Calculated properties

## Tc(10-10) (P63/mmc) on top of Ba4Sb2O(001) (I4/mmm)
r2SCAN+rVV10 with HSE06 band edges results
remark: this method failed a lab check: a barrier's change between two metals on one substrate
electron barrier height: -0.0465 eV
hole barrier height: 1.00 eV

## Cr(110)–1L antimonene interface
r2SCAN+rVV10 results
unrelaxed work of separation W_sep: 1.80 J/m^2
monolayer–substrate separation: 2.39 Å
contact work function: 4.95 eV
vacuum level shift on adding the 2D layer: -0.611 eV